DFT (r2SCAN) gives Sr$_2$Ir$_2$Cu (Immm, No. 71) an ε$_2$^inter(0.5 eV) of 32, an ε$_2$^inter(0.75 eV) of 24, an ε$_2$^inter(1 eV) of 17, an ε$_2$^inter(1.25 eV) of 21, an ε$_2$^inter(1.5 eV) of 21 and an ε$_2$^inter(2 eV) of 11.

DFT (r2SCAN) gives Sc3Ag4Ga2 (C2/m) an ε$_2$^inter(0.5 eV) of 70, an ε$_2$^inter(0.75 eV) of 41, an ε$_2$^inter(1 eV) of 31, an ε$_2$^inter(1.25 eV) of 24, an ε$_2$^inter(1.5 eV) of 18 and an ε$_2$^inter(2 eV) of 13.